Calculated properties

According to rev-vdW-DF2, the band of the rock of NH2 bonded to Si (the lower in wavenumber of 2 such; 2 modes per cell) at the reacting site after the step N-H* + MoF6 → N-MoF5* + HF on β-Si₃N₄(0001) with NH₂ and NH coverages of 6.0 and 6.0 nm⁻² (1.5 nm² cell) (remark: not checked against measurements; other bonds also changed, which the equation doesn't show; the product may have lower forms) has an out-of-plane IR intensity per cell of 0.6 km/mol.
According to rev-vdW-DF2, the band of the O-H stretch of OH bonded to Si (one mode per cell) at the reacting site after the step O-H* + O-Ru(EtCp)* → (O)2Ru* + EtCpH (earlier: Ru(EtCp)(dmpd) binds at O-H and loses dmpd as Hdmpd; dmpd = 2,4-dimethylpentadienyl) on amorphous SiO₂ with 4.1 OH/nm² (1.5 nm² cell) (remark: not checked against measurements; one small patch, and a learned potential made the glass; the product may have lower forms) has an out-of-plane IR intensity per cell of 2.2 km/mol.